Calculated properties

crystal; symmetry; method; volume [Å3/atom]
AgGaSeS; No. 14; DFT (PBE); 24.4